Simulation summary

a free film of body-centred tetragonal (P42/mnm) ZnO, bare, from bulk and surface energies alone / LDA on r2SCAN+rVV10 geometries (remark: the same calculation in r2SCAN+rVV10 missed its lab check; rough under about 2 nm) / thickness below which it is more stable than the wurtzite (P63mc) phase (at that phase's density): 1.4 nm